Calculated properties

| formula | symmetry | system | theory | remark | result |
|---|---|---|---|---|---|
| trigonal Te | - | F<sub>Te</sub> defect | r2SCAN+rVV10 with HSE06 band edges | - | donor level (+/0) above E<sub>v</sub> 0.14 eV; donor level (+/0) below E<sub>c</sub> 0.47 eV; acceptor level (0/-) above E<sub>v</sub> 0.20 eV; acceptor level (0/-) below E<sub>c</sub> 0.40 eV |
| (011)-oriented Ru<sub>7</sub>IrO<sub>16</sub> surface | Immm, #71 | outermost layer a half layer of Ru, subsurface O, RuO<sub>2</sub>, O, Ru, O and IrO<sub>2</sub> | DFT-r2SCAN | - | work function 4.98 eV |
| LaNiO<sub>2</sub>(O<sub>2</sub>) | P-1, #2 | (110) slab, outermost layer O, subsurface O and LaNi | r2SCAN+U | - | local magnetic moment of the topmost Ni atoms 0.88 μB |
| InSbS<sub>3</sub> | Pnma, #62 | Te<sub>Sb</sub> defect, under the most favorable growth conditions for the defect | r2SCAN+rVV10 with HSE06 band edges | - | formation energy ΔE<sub>f</sub> with the Fermi level at the center of the bandgap 0.39 eV |
| CrRhSnO6 | P42nm | (110) surface, ending in 3 O over Cr2Rh2Sn2O6 | DFT-r2SCAN | - | direction-averaged surface stress (tensile positive) 1.2 N/m |
| HfZrO<sub>4</sub> | Pc, #7 | Al<sub>Zr</sub>–La<sub>Hf</sub>, ordered alloy structure | DFT-HSE06 | the host may rearrange around Al_Zr–La_Hf(+1) | total magnetic moment in charge state +1 1 μB |
| Sr3SbBO3 | P63/mmc | C on Sb's site, in the growth that favours it most | r2SCAN with HSE06 band edges | - | formation energy ΔE<sub>f</sub> with the Fermi level at the center of the bandgap 4.19 eV |
| Ca<sub>4</sub>GeN<sub>4</sub> | P2<sub>1</sub>/c, #14 | Al<sub>Ge</sub> defect | r2SCAN with HSE06 band edges | - | acceptor level (0/-) above E<sub>v</sub> 0.86 eV; acceptor level (0/-) below E<sub>c</sub> 1.60 eV |
| zinc-blende GaP | F-43m | Ni on Ga's site | r2SCAN with HSE06 band edges | further charges may be stable | ZPL energy for electron capture by the 0 charge state 1.60 eV; Franck-Condon shift d<sub>FC</sub> for capture of an electron by a center of charge 0 0.22 eV; mean energy of the phonons coupled to electron capture by a center of charge 0 28 meV; Huang–Rhys factor (lower bound) for electron capture in the 0 charge state 7.7; configuration-coordinate crossing-point barrier for electron capture by the 0 charge state 2.19 eV; photoluminescence peak energy for radiative recombination of a conduction-band electron with the defect in charge state 0 1.38 eV |
| Hg<sub>2</sub>GeO<sub>4</sub> | Fddd, #70 | v<sub>Hg</sub> defect | DFT-HSE06 | further charges may be stable | donor level (+/0) above E<sub>v</sub> 0.78 eV; donor level (+/0) below E<sub>c</sub> 1.51 eV; transition level (0/2-) above E<sub>v</sub> 1.11 eV; transition level (0/2-) below E<sub>c</sub> 1.18 eV |
| cubic perovskite SrNbO<sub>3</sub> | - | single palladium impurity atom | DFT-r2SCAN | it replaces Sr; with a chemical potential of -1.44 eV for the replaced atom | solution energy E<sub>sol</sub> (elemental solute reference) 3.25 eV |
| Cu2ZnSnSe4 | I-42m | Cu on Zn's site, in the growth that favours it most | r2SCAN with HSE06 band edges | - | formation energy ΔE<sub>f</sub> with the Fermi level at the center of the bandgap 0.26 eV |